Calculated properties

| Crystal | Case | Method | Remark | ¹⁷O quadrupolar coupling constant C_Q [MHz] | EFG tensor asymmetry |
|---|---|---|---|---|---|
| amorphous indium gallium oxide with an atomic In:Ga ratio of 1:2 | O atom (bonded to 3 Ga; 3.15 Å from the defect) at an O vacancy holding two H (charge +2; as one H on metal and a hydroxyl; the missing O was bonded to 3 Ga; nearest metals Ga at 2.0 Å, Ga at 2.1 Å, Ga at 2.3 Å, Ga at 2.8 Å and Ga at 3.1 Å) | r2SCAN | such values missed their lab check; a learned potential made the glass | 5.44 | 0.82 |
| amorphous Ga-Zn oxide (Ga:Zn = 5:1) | O atom (bonded to 3 Ga; 2.55 Å from the defect) at an O vacancy holding one H (charge -1; as H on metal; the missing O was bonded to 3 Ga; nearest metals Ga at 1.8 Å, Ga at 1.8 Å, Ga at 2.5 Å, Ga at 3.4 Å and Ga at 3.7 Å) | r2SCAN | such values missed their lab check; a learned potential made the glass; metals trap two of the electrons | 5.24 | 0.54 |